Te$_8$TiWZr$_2$ (C2/m, No. 12) (biaxially strained by -4.5% in the (100) plane) was studied in MGGAC, where its density of states within about 0.4 eV of the Fermi level equals 0.498 states/eV per atom.

CuInSbSe$_4$ (Imma, No. 74) (fixed CuInSbS$_4$ cell) was studied in DFT (r2SCAN), where its density of states within about 0.4 eV of the Fermi level equals 0.236 states/eV per atom.

Within DFT (PBEsol), Co$_2$MnPt$_8$ (C2/m, No. 12) (biaxially strained by -2% in the (100) plane) is found to have a density of states within about 0.4 eV of the Fermi level of 1.123 states/eV per atom, a spin polarisation near the Fermi level of -15.81 %, a largest spin moment on one atom of 3.480 μB, an energy relative to the unstrained cell of 12.38 meV/atom and a mean in-plane stress, positive in tension of -7.238 GPa.

Within DFT (PBEsol), Sc8Fe3RuPd4 (I4/mmm) (at 6 GPa) is found to have a density of states within about 0.4 eV of the Fermi level of 0.415 states/eV per atom.

Ge$_{10}$PbSn$_5$ (P3m1, No. 156) (+2% biaxial strain in (0001), no Poisson relaxation) was studied in DFT (PBEsol), where its density of states within about 0.4 eV of the Fermi level equals 0.142 states/eV per atom and its mean in-plane stress, positive in tension equals 2.331 GPa.

Al$_3$Ni$_2$Pt (P4/mmm, No. 123) (fixed MnNi$_2$Al$_3$ cell) was studied in LAK, where its density of states within about 0.4 eV of the Fermi level equals 0.403 states/eV per atom.

Within DFT (r2SCAN), Ir$_2$O$_{12}$Sb$_5$ (C2/m, No. 12) (remark: doubtful: the average over energy may be far from the value at the Fermi level itself, and can even change the other way) is found to have a density of states within about 0.4 eV of the Fermi level of 0.200 states/eV per atom.

Within DFT (PBEsol), CdPb$_3$Zr$_5$ (P6$_3$/mcm, No. 193) (biaxially strained by +1% in the (0001) plane) is found to have a density of states within about 0.4 eV of the Fermi level of 0.763 states/eV per atom, an energy relative to the unstrained cell of 2.971 meV/atom and a mean in-plane stress, positive in tension of 2.457 GPa.

Within BEEF-vdW, CoNi$_2$Sb$_8$ (P$\bar{1}$, No. 2) is found to have a density of states within about 0.4 eV of the Fermi level of 0.477 states/eV per atom.

Hf3Sn5C4S2O2 (Pm) was studied in WC, where its density of states within about 0.4 eV of the Fermi level equals 0.176 states/eV per atom.

Within OFR2, Ba$_3$CaRu$_2$S$_9$ (P$\bar{3}$m1, No. 164) is found to have a density of states within about 0.4 eV of the Fermi level of 0.749 states/eV per atom.

CNNb$_2$ (P$\bar{3}$m1, No. 164) (biaxially strained by +0.75% in the (10$\bar{1}$0) plane) was studied in DFT (PBEsol), where its density of states within about 0.4 eV of the Fermi level equals 0.400 states/eV per atom, its energy relative to the unstrained cell equals 2.328 meV/atom and its mean in-plane stress, positive in tension equals 4.812 GPa.